DFT results

We ran DD-PBE0 on HSE06 geometries on a F–O defect pair (F_i–O_i) in 4H-silicon carbide (4H polytype, charge 0, spin 1/2, about Cs symmetry, nucleus: C with 4 Si at 1.89 to 1.91 Å, 2.79 Å from the atom with the most spin) (remark: this charge is never the stable one) and found that its isotropic ¹³C hyperfine coupling constant is 61.5 MHz, its b(¹³C) (where A∥ = a + 2b) is 8.62 MHz and its ∫(ρ↑ − ρ↓) dV over the atom's Voronoi cell is 0.089 electrons.
We ran DD-PBE0 on HSE06 geometries on an O–vacancy defect pair (O_C–V_C) in carbon (C) [Fd-3m, cubic] (charge 0, spin 1, about C3v symmetry, nucleus: C with 4 C at 1.50 to 1.56 Å, 1.5 Å from the atom with the most spin, mean of 6 alike) and found that its isotropic ¹³C hyperfine coupling constant is -6.26 MHz, its b(¹³C) (where A∥ = a + 2b) is 1.12 MHz and its ∫(ρ↑ − ρ↓) dV over the atom's Voronoi cell is 0.005 electrons.